formula & space group & system & functional & remark & result \\
\hline
Sc3NbCo4 & P4/mmm & - & PBEsol & - & N(E) within ~0.2 eV of EF 0.801 states/eV per atom; spin polarisation of the electronic states near the Fermi level 13.14 %; largest atomic spin magnetic moment 0.546 μ_B \\
rock-salt americium phosphide & - & - & AM05 & - & N(E) within ~0.2 eV of EF 1.562 states/eV per atom; mean carrier speed at the Fermi energy 1.677 10⁵ m/s; spin polarisation of the electronic states near the Fermi level 98.80 %; largest atomic spin magnetic moment 5.728 μ_B \\
HgPbSTe & R3m & - & HSE06 & - & electron band mass 0.13 m₀ \\
Ga2InAs2Sb & P3m1 & - & GAM & - & V/N 29.2 Å³/atom \\
La2TiZnAs2O2 & P-4m2 & -1.5% [100] uniaxial strain & r²SCAN-L & - & N(E) within ~0.2 eV of EF 0.529 states/eV per atom \\
Mn7Si & Fm-3m & - & PBEsol & doubtful & enthalpy of formation -0.10 eV/atom \\
AuSnSb & F-43m & - & PET-OMat-S (machine-learned potential) & without LO-TO splitting & top zone-centre optical mode 90 cm⁻¹ \\
Y4CSn2 & I4/mmm & - & PBEsol & - & lowest q = 0 optical phonon frequency ν_opt (minus sign if imaginary) 84.09 cm⁻¹ \\
MgHgGe2P4 & I-4 & - & TM & - & harmonic mean of the directional hole effective masses 0.287 m₀ \\
Hg5Se4Te & P3m1 & -1% [0001] uniaxial strain & PBEsol & - & strain energy 0.566 meV/atom; axial stress under uniaxial loading (tensile positive) -0.586 GPa \\
C6Cl4S6Fe2 & C2/m & at 2 GPa & HSE06 & - & computed bandgap energy 2.82 eV \\
UAu2Si2 & I4/mmm & - & HSE06 & - & net spin moment 0.00 μB per atom \\
InAsS4 & I-4 & - & r²SCAN & - & enthalpy of formation -0.33 eV/atom \\
FeCo4Ni8 & C2/m & - & PBEsol+DMFT & - & highest long-lived on-site d-electron moment in the paramagnetic (PM) phase 2.213 μ_B; maximum instantaneous local moment of a d shell 2.568 μ_B \\
C7H5IO2 & P2_1 & - & rVV10 & - & computed lowest direct band-gap energy E_dir 2.195 eV \\
CuWO3F2 & P21/m & at 4 GPa & r²SCAN & - & longest O–X distance (X = first-shell neighbor) 1.896 Å; volumetric change -4.351 % \\
TiTaO4 & I-4m2 & - & r²SCAN & - & N(E) within ~0.2 eV of EF 0.380 states/eV per atom; spin polarisation of the electronic states near the Fermi level 82.41 %; largest atomic spin magnetic moment 0.682 μ_B \\
CsCl-type CoSi & Pm-3m & +1.6% uniaxial strain along [001], other dimensions held & r²SCAN & doubtful: the average over energy may be far from the value at the Fermi level itself, and can even change the other way & N(E) within ~0.2 eV of EF 0.481 states/eV per atom \\
Bi3InS6 & Cmc2_1 & - & PBEsol & - & V/N 24.9 Å³/atom \\
PtMo2Se4Te2 & P-6m2 & - & SCAN+rVV10 & - & computed bandgap energy 0.00 eV \\
TaMo2S3Se3 & Cm & - & r²SCAN+D3(BJ) & - & computed bandgap energy 0.00 eV \\
Ti8NiHg3 & P4/mmm & - & PET-OMat-S (machine-learned potential) & - & V/N 17.5 Å³/atom \\
Pb2P2O5 & Immm & - & HSE06 & - & computed bandgap energy 0.00 eV \\
FeCl2F6 & R-3 & at 6 GPa & r²SCAN+D3(BJ) & - & volumetric change -15.23 % \\